Computed values

MgZr2Co2 (Immm); DFT-r2SCAN; electron occupation of the 4d subshell per zirconium atom 3.3; Zr 4d-band center vs. E_F (occupied states) -2.05 eV; electron occupation of the 3d subshell per cobalt atom 7.9; Co 3d-band center vs. E_F (occupied states) -2.13 eV
YO(NO3) (yttrium oxynitrate) (Aem2); r²SCAN+rVV10; electron occupation of the 4d subshell per yttrium atom 1.2; yttrium 4d band centre (filled states only, valence band top at zero) -2.52 eV; electron occupation of the 2p subshell per nitrogen atom 1.8; nitrogen 2p band centre (filled states only, valence band top at zero) -8.11 eV; electron occupation of the 2p subshell per oxygen atom 4.6; oxygen 2p band centre (filled states only, valence band top at zero) -2.79 eV
Cs3Ca2PaO6 (C2/m); DFT-r2SCAN; electron occupation of the 5p subshell per cesium atom 5.9; cesium 5p band centre (filled states only, valence band top at zero) -8.00 eV; electron occupation of the 6d subshell per protactinium atom 1.7; protactinium 6d band centre (filled states only, valence band top at zero) -2.18 eV; electron occupation of the 5f subshell per protactinium atom 1.5; protactinium 5f band centre (filled states only, valence band top at zero) -1.03 eV
Mg2Ni21B6 (Fm-3m); DFT-r2SCAN; electron occupation of the 3d subshell per nickel atom 8.8; Ni 3d-band center vs. E_F (occupied states) -2.07 eV; electron occupation of the 2p subshell per boron atom 2.8; B 2p-band center vs. E_F (occupied states) -4.77 eV
Mg7Ag2In (P3m1); DFT-r2SCAN; electron occupation of the 4d subshell per silver atom 9.9; Ag 4d-band center vs. E_F (occupied states) -5.38 eV; electron occupation of the 5s subshell per indium atom 1.7; In 5s-band center vs. E_F (occupied states) -5.92 eV; electron occupation of the 5p subshell per indium atom 3.9; In 5p-band center vs. E_F (occupied states) -2.30 eV
SrAgZn2Ge (Imm2); DFT-r2SCAN; electron occupation of the 4p subshell per germanium atom 4.0; Ge 4p-band center vs. E_F (occupied states) -2.40 eV
Rh2TaIn (Pmmm); DFT-r2SCAN; electron occupation of the 4d subshell per rhodium atom 8.3; Rh 4d-band center vs. E_F (occupied states) -3.14 eV; electron occupation of the 5d subshell per tantalum atom 3.7; Ta 5d-band center vs. E_F (occupied states) -3.25 eV; electron occupation of the 5s subshell per indium atom 1.0; In 5s-band center vs. E_F (occupied states) -7.00 eV
ZrAl2Si (I-4m2); DFT-r2SCAN; electron occupation of the 4d subshell per zirconium atom 3.6; Zr 4d-band center vs. E_F (occupied states) -2.86 eV; electron occupation of the 3p subshell per aluminum atom 1.9; Al 3p-band center vs. E_F (occupied states) -4.64 eV; electron occupation of the 3p subshell per silicon atom 2.8; Si 3p-band center vs. E_F (occupied states) -4.16 eV
AuInAl (P4/nmm); DFT-r2SCAN; electron occupation of the 3p subshell per aluminum atom 2.1; Al 3p-band center vs. E_F (occupied states) -3.92 eV
Na4AgBr5 (R-3m); r²SCAN+rVV10; electron occupation of the 4d subshell per silver atom 9.9; silver 4d band centre (filled states only, valence band top at zero) -1.82 eV; electron occupation of the 4p subshell per bromine atom 5.7; bromine 4p band centre (filled states only, valence band top at zero) -2.03 eV
K3Ce2NpN6 (C2/m); DFT-r2SCAN; electron occupation of the 6d subshell per neptunium atom 1.9; neptunium 6d band centre (filled states only, valence band top at zero) -2.57 eV; electron occupation of the 5f subshell per neptunium atom 3.7; neptunium 5f band centre (filled states only, valence band top at zero) -1.36 eV; electron occupation of the 2p subshell per nitrogen atom 3.9; nitrogen 2p band centre (filled states only, valence band top at zero) -1.61 eV
Ti4Nb2In3 (C2/m); DFT-r2SCAN; electron occupation of the 3d subshell per titanium atom 2.9; Ti 3d-band center vs. E_F (occupied states) -1.14 eV; electron occupation of the 4d subshell per niobium atom 4.3; Nb 4d-band center vs. E_F (occupied states) -1.65 eV; electron occupation of the 5s subshell per indium atom 1.1; In 5s-band center vs. E_F (occupied states) -6.12 eV